Computed values

ordered TiGe0.5Si1.5 (110) (No. 20), film 11.9 angstroms in thickness by GGA-PBEsol -> density of states within about 0.2 eV of the Fermi energy 0.573 states/eV per atom
alpha-magnesium bismuthide (No. 164) by revPBE+D3(BJ) -> average volume per atom 27.1 Å3/atom
Ru2NbTi (No. 123) by r²SCAN -> density of states within about 0.2 eV of the Fermi energy 0.690 states/eV per atom, Fermi-surface average of vF 3.699 10⁵ m/s
CuZn (R-3m), (11-20) surface, 7.8 Å film by MACE-MPA-0 (machine-learned potential) -> surface energy per unit area 1.13 J/m^2